PbPtPuO6 (P-31c)
functional: r2SCAN shifted to the HSE06 gap + spin-orbit coupling
refractive index at 589 nm (across c): 2.59
refractive index at 589 nm (along c): 2.43

Hf2 Ti1 Zn6 (P6/mmm)
functional: r2SCAN
field gradient Vzz (Hf): -32.0 ×10²¹ V/m²
field gradient's asymmetry (Hf): 0.01
quadrupole coupling size (Hf): 2609 MHz
highest NQR line (Hf): 559 MHz
field gradient Vzz (Ti): -5.24 ×10²¹ V/m²
field gradient's asymmetry (Ti): 0.01

Cd3 Th1 (P6_3/mmc)
functional: r2SCAN
electrons per atom (filled shells, Th 6d): 3.9
band centre from the Fermi level (filled shells, Th 6d): -1.66 eV
electrons per atom (filled shells, Th 5f): 0.4
band centre from the Fermi level (filled shells, Th 5f): -1.16 eV
electrons per atom (filled shells, Cd 4d): 9.9
band centre from the Fermi level (filled shells, Cd 4d): -9.03 eV

Bi1 Ge2 La6 Se3 (C2/m)
functional: r2SCAN+rVV10
plasma frequency: 2.63 eV
rms Fermi velocity: 5.84 ×10⁵ m/s
resistivity times mean free path: 42.1 ×10⁻¹⁶ Ω m²
lowest plasma frequency: 2.50 eV
highest plasma frequency: 2.76 eV
resistivity times mean free path along best axis: 38.0 ×10⁻¹⁶ Ω m²

B8 La9 Na3 O27 (P-62m)
functional: r2SCAN
electron mass (in the ab plane): 1.9 m_e
electron mass (along c): 1.4 m_e

Sc2 Se3 Y1 (Immm)
functional: r2SCAN
resistivity times mean free path along worst axis: 20.3 ×10⁻¹⁶ Ω m²

Pt3 Sc2 Zr1 (Cmmm)
functional: r2SCAN
field gradient Vzz (Sc): 0.37 ×10²¹ V/m²
field gradient's asymmetry (Sc): 0.64
quadrupole coupling size (Sc): 1.99 MHz
highest NQR line (Sc): 0.409 MHz
field gradient Vzz (Zr): -1.13 ×10²¹ V/m²
field gradient's asymmetry (Zr): 0.93

C12H8F3N3O (P-1)
functional: r2SCAN+rVV10
energy above hull: 288 meV/atom
cohesive energy: 5.19 eV/atom
density: 1.73 g/cm³

O4 V1 Zr1 (I4_1/a)
functional: r2SCAN+U shifted to the HSE06 gap
theoretical onset above band gap: 0.13 eV
onset of direct absorption at 10 per μm: 4.31 eV
direct absorption at 589 nm: 0.00 per μm
efficiency of an ideal solar cell 0.5 μm thick by direct absorption: 14.1 %

Ag1 Cl6 K2 Yb1 (R-3m)
functional: r2SCAN+rVV10
electron mass (in the ab plane): 4.4 m_e
electron mass (along c): 19 m_e

AgBiO3 (R-3)
functional: r2SCAN
interband ε2 (3 eV): 3.2
interband ε2 (5 eV): 2.4

Fe2 Ta1 Y1 (P4/mmm)
functional: r2SCAN
site moments (Y): -0.20 μB
site moments (Ta): -0.44 μB
site moments (Fe): 2.42 μB